Ge3Si3N8 [Cc], neutral Ge vacancy (site 1 of 3), 28-atom cell by MGGAC → total spin moment ms of the cell 2 μ_B, maximum site-projected spin moment 0.706 μ_B
AmOCl [P4/nmm], (100) surface, 5.9 Å film by PBEsol+U → E_vac − E_CBM 3.5 eV
rhombohedral CaCu3S3 [No. 148], substitutional Sr impurity at the Ca site (Sr_Ca), 1 of 8 replaced by LDA → D(E) averaged from about 0.4 eV below to about 0.4 eV above EF 0.617 states/eV per atom
monoclinic Y6PSe3S2(010) [No. 12], 17.7 Å thick by HISS → theoretical E_gap 0.0 eV
tetragonal Mg2AgAlS4(100) [No. 121], 5.7 Å thick by HSE06 → theoretical E_gap 2.6 eV
rhombohedral InAlTe3 [No. 160], substitutional Co impurity at the Al site (Co_Al), 1 of 7 replaced by r2SCAN+rVV10 → a 4.152 Å, cell length c 30.52 Å, average bond length at the dopant site (6 nearest neighbors) 2.635 Å, relative variation of the volume per atom 4.554 %
tetragonal Fe6CoPt2Ni(110) [No. 99], 3.8 Å thick by r2SCAN → work function 4.8 eV
trigonal Ta2Nb2CN3(11-20) [No. 164], 6.1 Å thick by PBEsol → surface formation energy 2.7 J/m²
tetragonal Sr2Cu2OSeF2 [No. 99] by AM05 (remark: doubtful) → direction-averaged hole mass mh (harmonic mean) 0.739 m0
tetragonal BeSnSb2(110) [No. 122], 14.9 Å thick by rev-vdW-DF2 (remark: doubtful) → work function 4.7 eV
ZrGeO4 [I41/a], Ni substituting for Zr, 1 in 4 by HSE06 → theoretical largest energy gap near the Fermi level 3.402 eV, theoretical gap between the highest occupied and lowest unoccupied levels 1.892 eV
tetragonal CoAl2 [No. 123], neutral Co interstitial (Co_i), supercell size: 24 atoms, chemical potential limit: Al-rich by BEEF-vdW → defect formation enthalpy ΔHf 0.3 eV
Sn2ZnO3 [Pmmn], sheet, 1 layer by HISS → theoretical E_gap 3.9 eV
tetragonal FeRh2Al3 [No. 123] by WC → D(E) averaged from about 0.2 eV below to about 0.2 eV above EF 0.567 states/eV per atom
tialite (aluminum titanate), substitutional Ru impurity at the Ti site (Ru_Ti), 1 of 6 replaced by GW (G0W0 from r2SCAN) → theoretical largest energy gap near the Fermi level 2.246 eV, theoretical gap between the highest occupied and lowest unoccupied levels 2.246 eV
InGaNAs [Pmm2] by HSE06 → D(E) averaged from about 0.4 eV below to about 0.4 eV above EF 0.102 states/eV per atom
monoclinic Al2S2Se [No. 12], 2D sheet, 1 monolayer by r2SCAN+D3(BJ) (remark: doubtful) → direction-averaged hole mass mh (harmonic mean) 0.430 m0
hexagonal YPdZn [No. 189] by WC → D(E) averaged from about 0.2 eV below to about 0.2 eV above EF 0.717 states/eV per atom
trigonal TiNiAl2 [No. 156] by PBEsol → Debye temperature derived from elastic moduli 463.4 K
monoclinic La6SbTe3S2(010) [No. 12], 19.6 Å thick by BEEF-vdW → work function 2.8 eV
orthorhombic Ga3BNP3 [No. 38], neutral antisite Ga on the B sublattice (Ga_B), 48-atom host supercell by r2SCAN+rVV10 → theoretical gap between the highest occupied and lowest unoccupied levels 0.019 eV
rhombohedral CaAg2Ga(10-10) [No. 166], 7.8 Å thick by r2SCAN → theoretical E_gap 0.0 eV
tetragonal CaZn3Ga(100) [No. 107], 8.3 Å thick by HISS → work function 3.4 eV
monoclinic hafnium trisulfide (HfS3) [No. 11], substitutional Bi impurity at the Hf site (Bi_Hf), 1 of 8 replaced by vdW-DF-C09 (remark: doubtful: the moment doesn't fit the electron count, so bands are partly filled on this k-mesh) → total spin moment ms of the cell 0.875 μ_B, maximum site-projected spin moment 0.151 μ_B
monoclinic MgMnF4(001) [No. 15], 5.5 Å thick by vdW-DF2 → net magnetic moment μ 0.8 Bohr magnetons per atom
hexagonal Ni6CuGe [No. 187] by N12 → D(E) averaged from about 0.4 eV below to about 0.4 eV above EF 1.275 states/eV per atom, DOS spin polarization near EF -20.15 %, maximum site-projected spin moment 0.210 μ_B
Fe5Pt2Pd2Ni [P4mm], (110) surface, 5.6 Å film by PBEsol → surface formation energy 2.4 J/m²
orthorhombic Y6Ru5Ag [No. 71] by PBEsol → bulk elastic modulus 116 GPa
monoclinic InGa2AsSb2(010) [No. 8], 6.5 Å thick by GAM (remark: doubtful: it includes the strain energy of another functional's geometry) → surface formation energy 0.4 J/m²
half-Heusler TiNiGe [F-43m], (110) surface, 11.9 Å film by r2SCAN → ionization energy 4.3 eV
trigonal magnesium orthosilicate (Mg2SiO4) [No. 164], substitutional Pt impurity at the Mg site (Pt_Mg) (site 2 of 2), x_Pt = 12.5% by MS-B86bl → total spin moment ms of the cell 1.999 μ_B, maximum site-projected spin moment 1.293 μ_B
tetragonal potassium uranate (K2UO4) [No. 139], substitutional vanadium impurity at the U site, x_V = 20% by HSE06 → theoretical largest energy gap near the Fermi level 3.028 eV, theoretical gap between the highest occupied and lowest unoccupied levels 0.364 eV, total spin moment ms of the cell 1 μ_B, maximum site-projected spin moment 0.271 μ_B